Simulation summary

1. cubic CoSi₂ (space group Fm3̄m), F randomly substituted for Co, 2.9 per 100 lattice sites, or 9% of the Co sites: GGA-PBEsol (remark: many defects may have changed form on relaxing; not fully relaxed) root-mean-square displacement of the atoms from their lattice sites 0.21 Å, largest principal strain against the perfect crystal at equal volume (in any cell, uncertain by up to 2 points) 0.3 %